Simulation summary

## zinc blende GeSi, interstitial chromium (Cr_{i})
r²SCAN with HSE06 band edges results
remark: a lower state may be missing; unreliable, as a larger cell changes the relaxation energy greatly
mean phonon energy of the q → q + 1 hole-capture transition with q = 0: 37 meV